r2SCAN on HSE06 geometries predicts that the vacancy-aluminum pair (V_O–Al_Zr) in hafnium zirconate [Pc] (polar orthorhombic phase, Hf and Zr in alternate (001) planes, charge 0, spin 1/2, on the O site with 2 Hf and 2 Zr at a mean 2.19 Å, about C1 symmetry, nucleus: Hf with 6 O at 2.03 to 2.25 Å, 3.44 Å from the atom with the most spin) has an integrated spin magnetization in the atom's Voronoi volume of 0.124 electrons.
HSE06 hybrid DFT gives the zirconium-chlorine pair (Zr_Al–Cl_O) in sapphire (aluminum(III) oxide) (charge 0, spin 1, about C1 symmetry, nucleus: Zr with 5 O at 2.11 to 2.31 Å and 1 Cl at 2.35 Å, part of the defect and with the most spin) (remark: the ground state is unsure) an integrated spin magnetization in the atom's Voronoi volume of 1.277 electrons, a N_s↑ − N_s↓ in the atom's PAW sphere of 0.095 electrons, a spin-up minus spin-down p occupation in the atom's PAW sphere of -0.004 electrons, a d-orbital spin population in the atom's PAW sphere of 0.954 electrons and an atomic f spin population ρ_f (PAW sphere) of 0.002 electrons.